Calculated properties

When an Al2SiSe(110) slab [I-42d, No. 122] (slab thickness = 4.0 Å) is calculated with DFT-r2SCAN, the electron affinity is 3.8 eV.